DFT results

1. substitutional Ni on Si sites at the (113) twin boundary in C54 TiSi2, 1.4 solute atoms per nm², axes named a < b < c: r2SCAN meta-GGA smallest distance between an nickel atom and any silicon atom 2.24 Å, smallest distance between an nickel atom and any titanium atom 2.60 Å, Bader partial charge on the Ni solute -1.02 e, expansion normal to the boundary relative to the clean boundary -0.09 Å
2. the reaction CH3N(CH3)CH2CH* → N(CH3)2* + CH2CH* on Ni/Si-terminated NiSi(010) (axes b < a < c): optB88-vdW//rev-vdW-DF2 (remark: the same calculation in rev-vdW-DF2 missed its lab check) forward activation barrier from the adsorbed reactant 0.85 eV
3. isolated Rh adatom at the A step of stepped Os(0001) (square microfacet): transition-state theory on r²SCAN+rVV10 (remark: this method missed its lab check on barriers) per-path rate constant for adatom hopping on the terrace at 25 °C 420 s⁻¹, per-path rate constant for adatom hopping on the terrace at 100 °C 42000 s⁻¹, per-path rate constant for adatom hopping on the terrace at 250 °C 8.1e+06 s⁻¹, per-path rate constant for adatom hopping on the terrace at 400 °C 1.5e+08 s⁻¹
4. amorphous Ga-Zn mixed oxide with a molar Ga-to-Zn ratio of 1:1, Zn atom (bonded to 4 O; 2.96 Å from the defect) at an O vacancy (charge +2; the missing O was bonded to 2 Ga and 1 Zn; nearest metals Ga at 1.6 Å, Ga at 2.0 Å, Zn at 2.0 Å, Zn at 3.0 Å and Zn at 3.4 Å): LAK on r²SCAN geometries (remark: such values missed their lab check; a learned potential made the glass; includes a lasting rearrangement of the glass) ⁶⁷Zn NMR quadrupolar coupling parameter C_Q 21.1 MHz